Calculated properties

Within DD-r²SCAN, Ag on Al's site in wurtzite AlN (space group P63mc) (net spin 2 μB at charge 0 and 1 μB at charge -1) (remark: such values missed their lab check) is found to have an emission width at 0 K (electron capture at charge 0) of 0.48 eV and an emission width at 0 K (hole capture at charge -1) of 0.46 eV.

Within HSE06, Al on Si's site next to a vacancy of C in 4H-SiC (space group P63mc) (on the hexagonal site of C and the quasi-cubic site of Si, net spin 0 μB at charge +1 and 1 μB at charge 0, in a metastable form at charge +1) (remark: such values missed their lab check) is found to have an emission width at 0 K (electron capture at charge +1) of 0.35 eV and an emission width at 0 K (hole capture at charge 0) of 0.39 eV.

Within r²SCAN, C on O's site next to La on Hf's site in monoclinic HfO2 (space group P21/c) (on the O site with 4 Hf neighbours at a mean 2.20 Å, net spin 0 μB at charge -1 and 1 μB at charge -2, in a metastable form at charge -1) (remark: a lower electronic state was found; such values missed their lab check) is found to have an emission width at 0 K (electron capture at charge -1) of 0.45 eV.

Within HSE06, the vacancy–Ga complex (Va_O–Ga_Hf) in HfZrO4 (space group Pc, No. 7) (O site, CN = 2 Hf + 1 Zr, ⟨d⟩ = 2.11 Å, M = 0 μB (q = -1) and 1 μB (q = -2)) (remark: the host also self-traps holes; such values missed their lab check) is found to have an emission width at 0 K (hole capture at charge -2) of 0.42 eV.